Within BEEF-vdW, intermetallic TiCo3Al2 (Cmmm, orthorhombic) is found to have a net magnetic moment μ of 0.2 μ_B/atom.
The (101) facet of RbCo2Se2 (rubidium cobalt selenide) (I4/mmm, tetragonal) (11.0 Å film) was studied in DFT-r2SCAN, where its net magnetic moment μ equals 0.8 μ_B/atom.
Li2IrCl6 (lithium hexachloroiridate(IV)) (R-3, rhombohedral) was studied in DFT-r2SCAN, where its net magnetic moment μ equals 0.1 μ_B/atom.
Within DFT-HSE06, the intermetallic IrCo3Ni2(11-20) surface (P3m1, trigonal) (3.8 Å film) (remark: doubtful: the run may have ended in a false, metastable or unconverged electronic or spin state) is found to have a net magnetic moment μ of 1.5 μ_B/atom.
A (001)-oriented film of InVO4 (indium vanadate) (about 7 Å thick, with Se for the outermost O) was studied in DFT (LDA), where its net magnetic moment μ equals 0.1 μ_B/atom.
An atomically thin sheet of MnSeF (P3m1, trigonal) (2 layers) was studied in r²SCAN+rVV10, where its net magnetic moment μ equals 1.3 μ_B/atom.
The (110) surface of NbCoNiAl (F-43m) (8.3 Å film) was studied in DFT-PBEsol, where its net magnetic moment μ equals 0.0 μ_B/atom.
Within HSE06+D3(BJ), a sheet of CoO2 (R-3m) (2 layers) is found to have a net magnetic moment μ of 0.3 μ_B/atom.
Within PBE0, CsTiTe2 (C2/c) is found to have a net magnetic moment μ of 0.2 μ_B/atom.
Within r²SCAN+D3(BJ), TiBr2Cl (Ama2) is found to have a net magnetic moment μ of 0.0 μ_B/atom.
Within HSE12s, the intermetallic Nb2Cu3Al(10-10) surface (P63/mmc, hexagonal) (8.5 Å film) is found to have a net magnetic moment μ of 0.1 μ_B/atom.
Within HLE16, the (100) facet of Cs2NiBr5 (cesium nickel bromide) (I4mm, tetragonal) (18.8 Å film) is found to have a net magnetic moment μ of 0.1 μ_B/atom.
The (10-10) surface of PdFeTe2 (P-3m1) (10.3 Å film) was studied in DFT (LDA), where its net magnetic moment μ equals 0.5 μ_B/atom.
intermetallic CoCuAl (P21/m, monoclinic) was studied in PBEsol+SOC, where its net magnetic moment μ equals 0.5 μ_B/atom.
The (010) facet of YbFeGe (ytterbium iron germanide) (C2/m, monoclinic) (4.1 Å film) was studied in PBEsol+SOC (remark: 4f moments left out), where its net magnetic moment μ equals 0.6 μ_B/atom.
Within DFT-r2SCAN, the (110) facet of CaV3O8 (calcium vanadium oxide) (C2/m, monoclinic) (9.3 Å film) is found to have a net magnetic moment μ of 0.1 μ_B/atom.
NdRhSi3 (neodymium rhodium silicide) (I4mm, tetragonal) was studied in v2-sregTM, where its net magnetic moment μ equals 0.6 μ_B/atom.
Within DFT-PBEsol, LaFe2Si (lanthanum iron silicide) (R-3m, rhombohedral) is found to have a net magnetic moment μ of 0.6 μ_B/atom.
Within PBEsol+SOC, the (110) facet of CsMoO3 (cesium molybdenum oxide) (P21/m, monoclinic) (8.0 Å film) is found to have a net magnetic moment μ of 0.2 μ_B/atom.
Within DFT-PBEsol, HoCo2Si2 (holmium cobalt silicide) (I4/mmm, tetragonal) is found to have a net magnetic moment μ of 0.8 μ_B/atom.
Within DFT-r2SCAN, FeNi5 (Cmmm) is found to have a net magnetic moment μ of 1.1 μ_B/atom.
intermetallic Ir4Co5 (I4/mmm, tetragonal) was studied in AM05, where its net magnetic moment μ equals 0.7 μ_B/atom.
Within DFT-r2SCAN, the (001) facet of Ir2NiO6 (iridium nickel oxide) (P42/mnm, tetragonal) (18.5 Å film) is found to have a net magnetic moment μ of 0.3 μ_B/atom.
Within PBEsol+SOC, intermetallic TaMnNi6 (P4/mmm, tetragonal) is found to have a net magnetic moment μ of 0.5 μ_B/atom.